Crystal & Case & Method & Remark & net Ir deposition per ALD cycle at 200 °C [atoms/nm²] & net Ir deposition per ALD cycle at 300 °C [atoms/nm²] & net Ir deposition per ALD cycle at 400 °C [atoms/nm²] \\
\hline
thermal ALD of Ir on Ir(100) from Ir(CH2CHCH2)3, then O2 & doses: 10 Pa for 2 s then 100 Pa for 10 s, with 5 s purges & a mean-field microkinetic model on r2SCAN+rVV10//rev-vdW-DF2 (worse than guessing on published processes) & this model missed its lab check; the model has no sink for the precursor's carbon, so any that stays limits growth; self-limited growth & 1.5 & 1.5 & 1.4 \\